Simulation summary

Compound	Space group	Case	Functional	Remark	Substitution energy [eV]
monoclinic Cd5HgSe4Te2	Cm	As atom occupying a Te lattice site (next to 3 Cd and 1 Hg), 1 in 6	DFT (PBEsol)	-	1.2
triclinic GeSi11Sn2	P1	As atom occupying a Sn lattice site (next to 2 Si and 2 Sn), 1 in 4	hybrid DFT (HSE06)	doubtful: it includes the strain energy of another functional's geometry	-0.2
monoclinic Au3Pd4Ti	C2/m	Cu atom occupying an Au lattice site (next to 4 Au and 8 Pd), 1 in 12	DFT (r2SCAN)	-	0.2
Cs4CdZnPb2	C2/m	Au substituting for Cd, 1 in 4	DFT (PBEsol)	-	0.1
bridgmanite (MgO3Si)	-	Br atom occupying an O lattice site (4-fold site), 1 in 24	vdW-DF2	doubtful: it includes the strain energy of another functional's geometry	10.6
Nb2AlC MAX phase	P63/mmc	Pd substituting for Nb, 1 in 16	DFT (r2SCAN)	-	2.1
tetragonal Mo3N4Ta2W	P4mm	O atom occupying a N lattice site (site 2 of 4), 1 in 16	r2SCAN+rVV10	-	-0.7
tetragonal CuKNa4O2Se	P4/mmm	Sb atom occupying a Se lattice site, 1 in 4	BEEF-vdW	-	2.9
Al2O4Zn spinel	Fd-3m	Ni atom occupying an Al lattice site, 1 in 16	hybrid DFT (HSE06)	doubtful: it includes the strain energy of another functional's geometry	5.7
Ca8As5P	I-4	Ge substituting for As (site 1 of 2), 1 in 10	DFT (r2SCAN)	-	1.7
L21 Co2GeMn	-	Li atom occupying a Ge lattice site, 1 in 8	DFT (r2SCAN)	-	2.1
B20 PtAl	P213	Ir substituting for Al, 1 in 32	MS-PBEl	doubtful: it includes the strain energy of another functional's geometry	3.5